Calculated properties

Formula & Symmetry & System & Theory & Remark & Result \\
\hline
diamond cubic Si & Fd-3m & Ga on Si's site next to Se on Si's site & DFT-r2SCAN & - & association energy ((Ga$_\text{Si}$–Se$_\text{Si}$)$^{•}$ from Ga$_\text{Si}$′ + Se$_\text{Si}^{••}$, positive means attraction) 1.38 eV; association energy ((Ga$_\text{Si}$–Se$_\text{Si}$)$^{×}$ from Ga$_\text{Si}$′ + Se$_\text{Si}^{•}$, positive means attraction) 0.97 eV \\
wurtzite GaN & P63mc & Mg on Ga's site next to Mg on Ga's site & DFT-r2SCAN & - & association energy ((Mg$_\text{Ga}$–Mg$_\text{Ga}$)′′ from Mg$_\text{Ga}$′ + Mg$_\text{Ga}$′, positive means attraction) -0.50 eV \\
m-HfO$_2$ & - & La-H pair (La$_\text{Hf}$–H$_\text{i}$) & DFT-HSE06 & the host may rearrange around La_Hf–H_i(+2); the host may rearrange around La_Hf(+1) & association energy ((La$_\text{Hf}$–H$_\text{i}$)$^{••}$ from La$_\text{Hf}^{•}$ + H$_\text{i}^{•}$, positive means attraction) 0.10 eV \\
HfZrO4 & Pc & W on Hf's site next to a vacancy of Hf, an ordered alloy & DFT-r2SCAN & W_Hf–v_Hf(-4) may not be converged; W_Hf–v_Hf can rearrange into a lower defect; v_Hf can rearrange into a lower defect; a level of W_Hf–v_Hf may be missing & association energy ((W$_\text{Hf}$–Vac$_\text{Hf}$)′′′′ from W$_\text{Hf}^{×}$ + Vac$_\text{Hf}$′′′′, positive means attraction) 0.06 eV \\
rock-salt MgO & - & Sc-vacancy pair (ScMg–VO) & PBE0 & - & association energy ((Sc$_\text{Mg}$–Vac$_\text{O}$)$^{•••}$ from Sc$_\text{Mg}^{•}$ + Vac$_\text{O}^{••}$, positive means attraction) -1.28 eV; association energy ((Sc$_\text{Mg}$–Vac$_\text{O}$)$^{••}$ from Sc$_\text{Mg}^{•}$ + Vac$_\text{O}^{•}$, positive means attraction) -0.63 eV; association energy ((Sc$_\text{Mg}$–Vac$_\text{O}$)$^{•}$ from Sc$_\text{Mg}^{•}$ + Vac$_\text{O}^{×}$, positive means attraction) -0.01 eV; association energy ((Sc$_\text{Mg}$–Vac$_\text{O}$)$^{×}$ from Sc$_\text{Mg}^{×}$ + Vac$_\text{O}^{×}$, positive means attraction) 0.54 eV \\
InGaZnO$_4$ & P2/m & Zn-vacancy pair (ZnGa–VGa), long-range-ordered alloy & DFT-HSE06 & Zn_Ga–v_Ga(+1) can rearrange into a lower defect; the host may rearrange around Zn_Ga–v_Ga(+1); the host may rearrange around v_Ga(0); v_Ga can rearrange into a lower defect & association energy ((Zn$_\text{Ga}$–Vac$_\text{Ga}$)$^{•}$ from Zn$_\text{Ga}^{•}$ + Vac$_\text{Ga}^{×}$, positive means attraction) 1.52 eV \\
zinc-blende GaP & F-43m & O on P's site next to Te on P's site & DFT-HSE06 & - & association energy ((O$_\text{P}$–Te$_\text{P}$)$^{••}$ from O$_\text{P}^{•}$ + Te$_\text{P}^{•}$, positive means attraction) -0.16 eV \\
wurtzite AlN & - & Sc-Ti pair (ScAl–TiAl) & DFT-r2SCAN & - & association energy ((Sc$_\text{Al}$–Ti$_\text{Al}$)$^{•}$ from Sc$_\text{Al}^{×}$ + Ti$_\text{Al}^{•}$, positive means attraction) 0.07 eV; association energy ((Sc$_\text{Al}$–Ti$_\text{Al}$)$^{×}$ from Sc$_\text{Al}^{×}$ + Ti$_\text{Al}^{×}$, positive means attraction) 0.14 eV; association energy ((Sc$_\text{Al}$–Ti$_\text{Al}$)′ from Sc$_\text{Al}^{×}$ + Ti$_\text{Al}$′, positive means attraction) 0.37 eV \\
low quartz (SiO$_2$) & - & Hf-vacancy pair (HfSi–VSi) & DFT-HSE06 & Hf_Si–v_Si(-4) can rearrange into a lower defect; Hf_Si–v_Si(-4) has rearranged away from the named sites; Hf_Si–v_Si(-4) may not be converged; Hf_Si–v_Si can rearrange into a lower defect; v_Si(-4) may not be converged & association energy (Fermi level at the conduction band minimum, positive means attraction) 1.60 eV \\
hexagonal La$_2$O$_3$ & P$\bar{3}$m1 & Ge-O pair (Ge$_\text{La}$–O$_\text{i}$) & DFT-r2SCAN & - & association energy ((Ge$_\text{La}$–O$_\text{i}$)$^{••}$ from Ge$_\text{La}^{•}$ + O$_\text{i}^{•}$, positive means attraction) 0.29 eV; association energy ((Ge$_\text{La}$–O$_\text{i}$)$^{•}$ from Ge$_\text{La}^{•}$ + O$_\text{i}^{×}$, positive means attraction) 0.14 eV; association energy ((Ge$_\text{La}$–O$_\text{i}$)′ from Ge$_\text{La}^{•}$ + O$_\text{i}$′′, positive means attraction) 1.15 eV \\
zinc-blende GaSb & F$\bar{4}$3m & Ga-Ga pair (GaSb–GaSb) & DFT-HSE06 & - & association energy (Fermi level in the middle of the gap, positive means attraction) -0.13 eV; association energy (Fermi level at the conduction band minimum, positive means attraction) -0.76 eV \\
monoclinic ZrO2 & P21/c & Ti on Zr's site next to a vacancy of O & PBE0 & - & association energy ((Ti$_\text{Zr}$–Vac$_\text{O}$)$^{•••}$ from Ti$_\text{Zr}^{•}$ + Vac$_\text{O}^{••}$, positive means attraction) 0.35 eV; association energy ((Ti$_\text{Zr}$–Vac$_\text{O}$)$^{••}$ from Ti$_\text{Zr}^{×}$ + Vac$_\text{O}^{••}$, positive means attraction) 0.51 eV; association energy ((Ti$_\text{Zr}$–Vac$_\text{O}$)$^{•}$ from Ti$_\text{Zr}^{×}$ + Vac$_\text{O}^{•}$, positive means attraction) 1.00 eV; association energy ((Ti$_\text{Zr}$–Vac$_\text{O}$)$^{×}$ from Ti$_\text{Zr}$′ + Vac$_\text{O}^{•}$, positive means attraction) 0.53 eV; association energy ((Ti$_\text{Zr}$–Vac$_\text{O}$)′ from Ti$_\text{Zr}$′ + Vac$_\text{O}^{×}$, positive means attraction) 0.14 eV \\
tetragonal rutile SnO$_2$ & - & Sb-Sb pair (SbSn–SbSn) & DFT-HSE06 & - & association energy ((Sb$_\text{Sn}$–Sb$_\text{Sn}$)$^{••}$ from Sb$_\text{Sn}^{•}$ + Sb$_\text{Sn}^{•}$, positive means attraction) -0.37 eV \\
beta-Ga2O3 & C2/m & vacancy of Ga next to a vacancy of O & DFT-r2SCAN & a lower state of v_Ga–v_O(+2) may be missing; v_Ga–v_O can rearrange into a lower defect; v_Ga can rearrange into a lower defect & association energy ((Vac$_\text{Ga}$–Vac$_\text{O}$)$^{••}$ from Vac$_\text{Ga}^{×}$ + Vac$_\text{O}^{••}$, positive means attraction) 2.02 eV \\
4H-SiC & P63mc & vacancy of Si next to a vacancy of Si & DFT-HSE06 & v_Si–v_Si(-3) can rearrange into a lower defect; the host may rearrange around v_Si–v_Si(-3); v_Si can rearrange into a lower defect & association energy ((Vac$_\text{Si}$–Vac$_\text{Si}$)′′′ from Vac$_\text{Si}$′′ + Vac$_\text{Si}$′, positive means attraction) -0.84 eV \\
HfSiO$_4$ & I4$_1$/amd & oxygen divacancy (VO–VO) & DFT-HSE06 & - & association energy ((Vac$_\text{O}$–Vac$_\text{O}$)$^{••••}$ from Vac$_\text{O}^{••}$ + Vac$_\text{O}^{••}$, positive means attraction) 0.92 eV; association energy ((Vac$_\text{O}$–Vac$_\text{O}$)$^{••}$ from Vac$_\text{O}^{×}$ + Vac$_\text{O}^{••}$, positive means attraction) 0.97 eV; association energy ((Vac$_\text{O}$–Vac$_\text{O}$)$^{•}$ from Vac$_\text{O}^{×}$ + Vac$_\text{O}^{•}$, positive means attraction) 1.22 eV; association energy ((Vac$_\text{O}$–Vac$_\text{O}$)$^{×}$ from Vac$_\text{O}^{×}$ + Vac$_\text{O}^{×}$, positive means attraction) 0.18 eV; association energy ((Vac$_\text{O}$–Vac$_\text{O}$)′′ from Vac$_\text{O}$′′ + Vac$_\text{O}^{×}$, positive means attraction) 0.63 eV; association energy ((Vac$_\text{O}$–Vac$_\text{O}$)′′′ from Vac$_\text{O}$′′ + Vac$_\text{O}$′, positive means attraction) 0.44 eV \\
zircon-type ZrSiO$_4$ & - & La-vacancy pair (LaZr–VO) & PBE0 & - & association energy ((La$_\text{Zr}$–Vac$_\text{O}$)$^{••}$ from La$_\text{Zr}^{×}$ + Vac$_\text{O}^{••}$, positive means attraction) 0.84 eV; association energy ((La$_\text{Zr}$–Vac$_\text{O}$)$^{•}$ from La$_\text{Zr}$′ + Vac$_\text{O}^{••}$, positive means attraction) 1.19 eV; association energy ((La$_\text{Zr}$–Vac$_\text{O}$)′ from La$_\text{Zr}$′ + Vac$_\text{O}^{×}$, positive means attraction) 0.55 eV; association energy ((La$_\text{Zr}$–Vac$_\text{O}$)′′ from La$_\text{Zr}$′ + Vac$_\text{O}$′, positive means attraction) 0.19 eV \\
CaF$_2$ & Fm$\bar{3}$m & La-La pair (LaCa–LaCa) & PBE0 & the host may rearrange around La_Ca–La_Ca(-2); the host may rearrange around La_Ca(-1) & association energy ((La$_\text{Ca}$–La$_\text{Ca}$)′′ from La$_\text{Ca}$′ + La$_\text{Ca}$′, positive means attraction) 0.62 eV \\
bixbyite In$_2$O$_3$ & Ia$\bar{3}$ & F-Si pair (FO–SiIn) & PBE0 & - & association energy ((F$_\text{O}$–Si$_\text{In}$)$^{••}$ from F$_\text{O}^{•}$ + Si$_\text{In}^{•}$, positive means attraction) 0.21 eV \\
beta-Si3N4 & P63/m & Al on Si's site next to O on N's site & DFT-HSE06 & - & association energy ((Al$_\text{Si}$–O$_\text{N}$)$^{×}$ from Al$_\text{Si}$′ + O$_\text{N}^{•}$, positive means attraction) 1.34 eV \\
diamond (C) & - & P-C pair (P$_\text{C}$–C$_\text{i}$) & DFT-r2SCAN & - & association energy ((P$_\text{C}$–C$_\text{i}$)$^{••}$ from P$_\text{C}^{•}$ + C$_\text{i}^{•}$, positive means attraction) 0.01 eV \\
rhombohedral perovskite LaAlO$_3$ & - & N-Sr pair (NO–SrLa) & PBE0 & N_O–Sr_La(+5) may not be converged & association energy ((N$_\text{O}$–Sr$_\text{La}$)$^{•••••}$ from N$_\text{O}^{••••}$ + Sr$_\text{La}^{•}$, positive means attraction) 1.29 eV \\
ZnTe & F$\bar{4}$3m & Cl-H pair (Cl$_\text{Te}$–H$_\text{i}$) & DFT-HSE06 & the host may rearrange around Cl_Te(-1) & association energy (Fermi level at the conduction band minimum, positive means attraction) 0.33 eV \\
C-type Sc$_2$O$_3$ & - & oxygen divacancy (VO–VO) & DFT-HSE06 & - & association energy (Fermi level at the host's own trapped hole's level, positive means attraction) -0.80 eV; association energy (Fermi level in the middle of the gap, positive means attraction) -0.80 eV; association energy (Fermi level at the conduction band minimum, positive means attraction) 0.12 eV; association energy (neutral defects, positive means attraction) 0.17 eV \\
zinc-blende InP & - & Cd-H pair (Cd$_\text{In}$–H$_\text{i}$) & DFT-HSE06 & - & association energy ((Cd$_\text{In}$–H$_\text{i}$)$^{×}$ from Cd$_\text{In}$′ + H$_\text{i}^{•}$, positive means attraction) 0.82 eV \\
θ-Al2O3 & C2/m & Mg on Al's site next to a vacancy of O & DFT-r2SCAN & - & association energy ((Mg$_\text{Al}$–Vac$_\text{O}$)$^{•}$ from Mg$_\text{Al}$′ + Vac$_\text{O}^{••}$, positive means attraction) 1.30 eV; association energy ((Mg$_\text{Al}$–Vac$_\text{O}$)′ from Mg$_\text{Al}$′ + Vac$_\text{O}^{×}$, positive means attraction) 0.39 eV \\
Si2N2O & Cmc21 & Al on Si's site next to a vacancy of N & DFT-HSE06 & Al_Si–v_N(+2) can rearrange into a lower defect; Al_Si–v_N can rearrange into a lower defect; v_N(+3) can rearrange into a lower defect; v_N can rearrange into a lower defect & association energy ((Al$_\text{Si}$–Vac$_\text{N}$)$^{••}$ from Al$_\text{Si}$′ + Vac$_\text{N}^{•••}$, positive means attraction) 2.83 eV \\